| formula | theory | R_Sc–Cl (reacting bond in reactant 1) [Å] | first-reactant Mayer bond order for the Sc–Cl bond that undergoes reaction | Sc partial charge in the first reactant (Hirshfeld scheme) [e] |
|---|---|---|---|---|
| gas-phase abstraction ScCp2Cl + CH3 → ScCp2 + CH3Cl | ωB97X-D3(BJ) | 2.37 | 1.00 | 0.44 |
| gas-phase abstraction ScCp2Cl + GeH3 → ScCp2 + GeH3Cl | ωB97X-D3(BJ) | 2.37 | 1.00 | 0.44 |